Within HSE06, Cd3HgZn2Te6 in Cm (ε_biax = +3% in the (100) plane, all other strains zero) is found to have a calculated smallest direct gap of 1.083 eV, an energy relative to the unstrained cell of 15.70 meV/atom and a mean in-plane stress, positive in tension of 2.372 GPa. TaRu2In in Fm-3m was studied in HSE06 (remark: doubtful), where its calculated smallest direct gap equals 0.462 eV. ZnTiF6 in Fm-3m (-3% (001) biaxial strain) was studied in MS-PBEl, where its calculated smallest direct gap equals 4.451 eV. Within PBE0, In4BAs5 in I-4 is found to have a calculated smallest direct gap of 1.427 eV. SbGaO3 in Pcca was studied in WC, where its calculated smallest direct gap equals 1.546 eV. Within M06-SX, Pb3Sc4O9 in R-3 is found to have a calculated smallest direct gap of 3.640 eV. Within TPSSh, RbKAu2SeS in Amm2 is found to have a calculated smallest direct gap of 2.900 eV. Within sX-LDA, Zn2Sc3InO8 in R-3m (lattice parameters set to Zn2Al3InO8 values) is found to have a calculated smallest direct gap of 5.349 eV.